Computed values

crystal, space group, theory, remark, formation energy [eV/atom]
Ti₄AuC₂Sb, #187, BLYP, doubtful: it includes the strain energy of another functional's geometry, -0.68